Computed values

Formula; Symmetry; System; Theory; Computed bandgap energy [eV]
Ta3Se8; R-3; using the Ir3Se8 cell parameters; PW91; 0.00